Task: estimate the Boltzmann equation in r2SCAN+rVV10, with Hg's mass set to 69.7 result for HgGa4As4S [I-4] (temperature: 300, grain: 20, mass of: Hg, mass: 69.7).
Answer: average lattice thermal conductivity at 300 K for a grain size of 20 nm (BTE, r2SCAN, atomic mass of one element modified) 1.52 W/(m K)